Calculated properties

- Dy2O3 (dysprosium oxide) [P-3m1], hole carriers: r²SCAN + SOC S (300 K, doping 1e+18 cm⁻³) 524 uV/K, S (300 K, doping 1e+19 cm⁻³) 330 uV/K, S (300 K, doping 1e+20 cm⁻³) 166 uV/K, S (300 K, doping 1e+21 cm⁻³) 96 uV/K
- Cu2CdGeSe2S2 [Fmm2], hole carriers: r²SCAN + SOC (remark: The undoped crystal's own electrons and holes change the coefficient by 10 μV/K or more up to 10¹⁸ per cm³ at 600 K and up to 10¹⁹ at 900 K, and the second set's often at heavier doping and lower temperature too. Those values, of which some even have their sign reversed, hang on the gap, and on giving electrons and holes the same relaxation time. r2SCAN usually makes a gap too narrow. HSE06 gives these bands a gap of 1.19 eV) S (300 K, doping 1e+18 cm⁻³) 563 uV/K, S (300 K, doping 1e+19 cm⁻³) 370 uV/K, S (300 K, doping 1e+20 cm⁻³) 202 uV/K, S (300 K, doping 1e+21 cm⁻³) 75 uV/K
- Ba5P4 [Cmce], conduction electrons: r²SCAN + SOC (remark: The undoped crystal's own electrons and holes change the coefficient by 10 μV/K or more up to 10¹⁸ per cm³ at 900 K, and the second set's often at heavier doping and lower temperature too. Those values hang on the gap, and on giving electrons and holes the same relaxation time. r2SCAN usually makes a gap too narrow. HSE06 gives these bands a gap of 1.52 eV) S (300 K, doping 1e+18 cm⁻³) -724 uV/K, S (300 K, doping 1e+19 cm⁻³) -526 uV/K, S (300 K, doping 1e+20 cm⁻³) -330 uV/K, S (300 K, doping 1e+21 cm⁻³) -144 uV/K
- Sr2O(CN2) [R-3m], electrons: r²SCAN + SOC S (300 K, doping 1e+18 cm⁻³) -584 uV/K, S (300 K, doping 1e+19 cm⁻³) -387 uV/K, S (300 K, doping 1e+20 cm⁻³) -200 uV/K, S (300 K, doping 1e+21 cm⁻³) -67 uV/K
- InGaSnF6 [P3m1], electrons: r²SCAN + SOC S (300 K, doping 1e+18 cm⁻³) -455 uV/K, S (300 K, doping 1e+19 cm⁻³) -262 uV/K, S (300 K, doping 1e+20 cm⁻³) -110 uV/K, S (300 K, doping 1e+21 cm⁻³) -43 uV/K
- rock-salt scandium nitride, hole carriers: HSE06 + SOC S (300 K, doping 1e+18 cm⁻³) 484 uV/K, S (300 K, doping 1e+19 cm⁻³) 290 uV/K, S (300 K, doping 1e+20 cm⁻³) 123 uV/K, S (300 K, doping 1e+21 cm⁻³) 31 uV/K
- AgBiZrS4 [Imma], conduction electrons: HSE06 + SOC S (300 K, doping 1e+18 cm⁻³) -430 uV/K, S (300 K, doping 1e+19 cm⁻³) -242 uV/K, S (300 K, doping 1e+20 cm⁻³) -114 uV/K, S (300 K, doping 1e+21 cm⁻³) -23 uV/K
- Cu2HgSiTe2S2 [C2], hole carriers: r²SCAN + SOC (remark: The undoped crystal's own electrons and holes change the coefficient by 10 μV/K or more up to 10¹⁸ per cm³ at 600 K and up to 10¹⁹ at 900 K, and the second set's often at heavier doping and lower temperature too. Those values, of which some even have their sign reversed, hang on the gap, and on giving electrons and holes the same relaxation time. r2SCAN usually makes a gap too narrow. HSE06 gives these bands a gap of 0.96 eV) S (300 K, doping 1e+18 cm⁻³) 393 uV/K, S (300 K, doping 1e+19 cm⁻³) 211 uV/K, S (300 K, doping 1e+20 cm⁻³) 96 uV/K, S (300 K, doping 1e+21 cm⁻³) 72 uV/K
- orthorhombic KCdF3 [Pnma], holes: HSE06 + SOC S (300 K, doping 1e+18 cm⁻³) 713 uV/K, S (300 K, doping 1e+19 cm⁻³) 514 uV/K, S (300 K, doping 1e+20 cm⁻³) 316 uV/K, S (300 K, doping 1e+21 cm⁻³) 122 uV/K
- Pb2O3 [P21/c], holes: HSE06 + SOC S (300 K, doping 1e+18 cm⁻³) 646 uV/K, S (300 K, doping 1e+19 cm⁻³) 448 uV/K, S (300 K, doping 1e+20 cm⁻³) 253 uV/K, S (300 K, doping 1e+21 cm⁻³) 82 uV/K
- HgSnSe [P3m1], hole carriers: r²SCAN + SOC (remark: The undoped crystal's own electrons and holes change the coefficient by 10 μV/K or more up to 10²⁰ per cm³ at 300 K, up to 10²¹ at 600 K and up to 10²¹ at 900 K, and the second set's often at heavier doping and lower temperature too. Those values, of which some even have their sign reversed, hang on the overlap, and on giving electrons and holes the same relaxation time. r2SCAN can close a real gap. HSE06 gives these bands no gap) S (300 K, doping 1e+18 cm⁻³) -14 uV/K, S (300 K, doping 1e+19 cm⁻³) -13 uV/K, S (300 K, doping 1e+20 cm⁻³) -7 uV/K, S (300 K, doping 1e+21 cm⁻³) 24 uV/K
- CaMg2SbAs [P3m1], conduction electrons: HSE06 + SOC S (300 K, doping 1e+18 cm⁻³) -532 uV/K, S (300 K, doping 1e+19 cm⁻³) -336 uV/K, S (300 K, doping 1e+20 cm⁻³) -156 uV/K, S (300 K, doping 1e+21 cm⁻³) -39 uV/K